Simulation summary

HSE06 predicts that MgZn4SeTe4 (Imm2, #44) (uniaxially strained by -1.2% along [001]) has a computed energy band gap of 2.3 eV.
HSE06 gives Li2HgSiSe2Te2 (Fmm2) a computed energy band gap of 1.4 eV.
HSE06 gives MgCdZnTe3 (R3m, #160) a computed energy band gap of 1.9 eV.
PBE0 gives titanium orthosilicate (P2/c, #13) a computed energy band gap of 4.7 eV.
r2SCAN gives Ga2AlP3 (I-4m2, #119) (biaxial ε∥ = +1.5%, (001) plane) a computed energy band gap of 1.7 eV.
HSE06 gives Zr3NiO (Cmcm, #63) (biaxial ε∥ = +2%, (001) plane) a computed energy band gap of 0.0 eV.
v2-sregTM predicts that TiPt2Se4Te2 (P-3m1, #164) (uniaxially strained by +1% along [11-20]) has a computed energy band gap of 0.0 eV.
rVV10 gives Al4TeSeS2 (R3m, #160) a computed energy band gap of 0.7 eV.
optB88-vdW predicts that Ti2Ru3Sb2 (R3m, #160) has a computed energy band gap of 0.4 eV.
HSE06 predicts that Cu2Zn4AlSi (P-6m2) (on the lattice of Pt2Zn4AlSi) has a computed energy band gap of 0.0 eV.
B1WC gives ZnHgSeTe (P3m1, #156) (biaxial ε∥ = +3%, (001) plane) a computed energy band gap of 0.2 eV.
LDA gives D022 TaNi3 (I4/mmm) (-3.6% biaxial strain in the (001) plane) a computed energy band gap of 0.0 eV.
r2SCAN+SOC gives BaAgGa (P4/nmm, #129) a computed energy band gap of 0.0 eV.
GW (G₀W₀@r2SCAN) predicts that ScZn3InO6 (R3m) (at 2 GPa) has a computed energy band gap of 3.1 eV.
HSE06 gives Ga2BP3 (P3m1, #156) (uniaxially strained by -2.4% along [0001]) a computed energy band gap of 1.6 eV.
PBEsol predicts that Ba2HfZrN4 (I-4) has a computed energy band gap of 2.2 eV.